First-principles data

Q: What does HSEsol give for Ag substituting for In in In2 O7 Si2 [C2/m] (substitution level 1/6)?
A: The calculated largest gap near E$_{F}$ is 2.267 eV, the calculated energy gap between occupied and unoccupied states is 1.826 eV, the total magnetic moment per cell is 2 μ_B and the maximum site-projected spin moment is 0.873 μ_B.